1. Os1 P1 Ru1 in Pnma, (112)-oriented surface: r2SCAN meta-GGA specific surface energy 1.9 J/m²
2. Cl1 Ge1 N1 in R3m: r2SCAN+rVV10 net magnetic moment μ 0.0 μB/atom
3. Ag1 Te2 Tm6 in P-62m, face: (0 0 1): r2SCAN meta-GGA Wulff-averaged surface energy 0.92 J/m², relative area of the most exposed facet family in the Wulff construction 53 %, equilibrium crystal shape (ECS) flatness 1, elongation ratio of the Wulff shape 1.25, sphericity of the Wulff shape 0.94, formation energy at a particle size of 5 nm -0.518 eV atom⁻¹
4. Bi6 O12 Te1 in R-3: r2SCAN+rVV10 ρ 8.96 g/cm³, decomposition energy (negative if stable) 17 meV/atom, atomisation energy per atom 4.08 eV atom⁻¹
5. Li1 Nd5 S8 in I-4: G₀W₀@r2SCAN (remark: 4f levels left out) minimum direct G0W0 band gap (r2SCAN starting point) 3.18 eV, lowest direct bandgap relative to the fundamental bandgap (one-shot GW from r2SCAN) 0.00 eV
6. C2 Nb1 Ta1 in P6_3/mmc: DFT (PBEsol) bulk modulus K 332 GPa
7. Ni2 Pt7 in I4/mmm: r2SCAN meta-GGA modulus of rigidity (G) 88 GPa, elastic modulus 237 GPa
8. HfTaOs2 in Fm-3m, (110) surface: r2SCAN+rVV10 work function Φ 4.7 eV
9. Cs3 N8 Si2 W2 in Pmm2: r2SCAN meta-GGA ΔHf -0.7 eV atom⁻¹
10. orthorhombic AgInS2: r2SCAN+rVV10 ρ 4.91 g/cm³, decomposition energy (negative if stable) -9 meV/atom, atomisation energy per atom 3.55 eV atom⁻¹ [experimental value: AgInS2 (chalcopyrite, I-42d): density = 5 g/cm³ (X-ray)]
11. Ag3 Ir3 O11 in Pn-3: r2SCAN meta-GGA ΔHf -0.4 eV atom⁻¹
12. La2 O6 W1 in P2_12_12_1: HSE06 hybrid DFT (remark: without LO-TO splitting) highest phonon wavenumber at q = 0 (without LO–TO splitting) 840 cm⁻¹
13. Li1 Mo3 Re3 Te8 in R3: r2SCAN+rVV10 ρ 8.56 g/cm³, decomposition energy (negative if stable) 38 meV/atom, atomisation energy per atom 4.54 eV atom⁻¹
14. Al1 O3 Rb3 in C2/m: r2SCAN meta-GGA computed min. direct gap 3.42 eV
15. Ca2 O8 Te1 W1 in I-4: DD-RSH-CAM with spin-orbit coupling offset of the lowest direct gap above the band gap calculated with DD-RSH-CAM 0.06 eV
16. AgS in Cmcm: r2SCAN+rVV10 ρ 5.40 g/cm³, decomposition energy (negative if stable) 56 meV/atom, atomisation energy per atom 3.17 eV atom⁻¹, density of states at the Fermi energy 0.31 per eV per atom
17. RbNaLiTlF6 in P21/c: r2SCAN meta-GGA modulus of rigidity (G) 17 GPa, elastic modulus 43 GPa
18. Al1 Cu1 Hg2 Te4 in Pmn2_1: HSE06 hybrid DFT computed band gap 1.0 eV
19. Cd1 Lu5 O18 Sc5 Si1 in Pc: r2SCAN meta-GGA V/N 13 Å3/atom
20. Ti8N7 in C2/m: r2SCAN meta-GGA net magnetic moment μ 0.0 μB/atom
21. Mn2FeRh4Sb in P4/mmm, (112) surface: r2SCAN meta-GGA work function Φ 4.6 eV
22. K1 N5 Zr5 in P4/nmm: r2SCAN+rVV10 ΔHf -1.7 eV atom⁻¹
23. NdFeSi in P4/nmm: r2SCAN+rVV10 ρ 6.50 g/cm³, decomposition energy (negative if stable) 73 meV/atom, density of states at the Fermi energy 0.68 per eV per atom
24. AgCdBr3 in R-3: HSE06 hybrid DFT net magnetic moment μ 0.0 μB/atom
25. Al4 C5 Cd2 Ti2 V8 in P-3m1: r2SCAN meta-GGA bulk modulus K 160 GPa
26. VO2F in C2/c, (110) surface: r2SCAN+U+rVV10 specific surface energy 0.3 J/m²
27. N2 Sc1 Ti1 in Fd-3m, (100)-oriented surface: r2SCAN meta-GGA specific surface energy 1.4 J/m²
28. Hg4 Mg1 S5 in I-4: DD-RSH-CAM with spin-orbit coupling offset of the lowest direct gap above the band gap calculated with DD-RSH-CAM 0.00 eV
29. Bi2O2(SO4) in C2/c, (111) surface: r2SCAN meta-GGA specific surface energy 0.5 J/m²
30. Co3 Ga1 Sc2 in R-3m, (02-21)-oriented surface: r2SCAN meta-GGA specific surface energy 1.9 J/m²
31. Al1 Fe1 Hf1 in P-62m: r2SCAN meta-GGA rms electron velocity at the Fermi level 2.21 10⁵ m/s, plasma frequency along the a axis 2.54 eV, Drude plasma frequency for E ∥ b 2.54 eV, unscreened plasma frequency along c 2.79 eV
32. Cu3 P1 S2 Se2 in C2: r2SCAN meta-GGA net magnetic moment μ 0.0 μB/atom